* orthorhombic Ba2GaBiSb (Pmmn, no. 59): r2SCAN+rVV10 interband ε_2 averaged over 800–2500 nm 3.7
* tetragonal Ca2Rh5GaSi2 (P4/mbm, no. 127): DFT-r2SCAN interband ε_2 averaged over 800–2500 nm 30
* tetragonal TmCuAs2 (P4/nmm, no. 129): DFT-r2SCAN interband ε_2 averaged over 800–2500 nm 16
* orthorhombic Ag2Au6Sb (Cmmm, no. 65): DFT-r2SCAN interband ε_2 averaged over 800–2500 nm 58
* hexagonal Zr6RuAl2 (P-62m, no. 189): DFT-r2SCAN interband ε_2 averaged over 800–2500 nm 39
* LaFeNi2 (R-3m): DFT-r2SCAN interband ε_2 averaged over 800–2500 nm 41
* V2B (Fddd): DFT-r2SCAN interband ε_2 averaged over 800–2500 nm 40
* orthorhombic LuCoC2 (Amm2, no. 38): DFT-r2SCAN interband ε_2 averaged over 800–2500 nm 14
* TiCrB2 (Amm2): DFT-r2SCAN interband ε_2 averaged over 800–2500 nm 49
* Sr3PdAs4 (Immm): r2SCAN+rVV10 interband ε_2 averaged over 800–2500 nm 6.4
* trigonal V2CTe2 (P-3m1, no. 164): r2SCAN+rVV10 interband ε_2 averaged over 800–2500 nm 26
* orthorhombic YVB4 (Pbam, no. 55): DFT-r2SCAN interband ε_2 averaged over 800–2500 nm 26
* MgCoRh2 (P4/mmm): DFT-r2SCAN interband ε_2 averaged over 800–2500 nm 34
* trigonal SnSb2Te3 (P-3m1, no. 164): r2SCAN+rVV10 interband ε_2 averaged over 800–2500 nm 18
* orthorhombic IrPt5 (Cmmm, no. 65): DFT-r2SCAN interband ε_2 averaged over 800–2500 nm 67
* orthorhombic RuRh5Ga6 (Immm, no. 71): DFT-r2SCAN interband ε_2 averaged over 800–2500 nm 20
* tetragonal IrPdGa2 (P4/mmm, no. 123): DFT-r2SCAN interband ε_2 averaged over 800–2500 nm 14
* tetragonal LaPtCuGe2 (I-4m2, no. 119): DFT-r2SCAN interband ε_2 averaged over 800–2500 nm 20
* Pt4Zn (I4/m): DFT-r2SCAN interband ε_2 averaged over 800–2500 nm 55
* monoclinic Sr2ZnInN (P21/m, no. 11): r2SCAN+rVV10 interband ε_2 averaged over 800–2500 nm 15
* trigonal Zr2PdCu3Al2 (P3m1, no. 156): DFT-r2SCAN interband ε_2 averaged over 800–2500 nm 28
* Gd2Be2GeSi (P-6m2): DFT-r2SCAN interband ε_2 averaged over 800–2500 nm 6.2
* TmZnSn2 (P4/nmm): DFT-r2SCAN interband ε_2 averaged over 800–2500 nm 28
* monoclinic Ag3Zn2 (C2/c, no. 15): DFT-r2SCAN interband ε_2 averaged over 800–2500 nm 23